ordered In0.25Sc0.5Ga0.25N in I-4m2, No. 119 by GGA-PBE => m_e* 0.27 m₀
W5Ge3 in P63/mcm, +1% biaxial strain in the (10-10) plane, other dimensions held by r²SCAN => electronic DOS in a window of about ±0.4 eV centered on the Fermi energy 0.669 states/eV per atom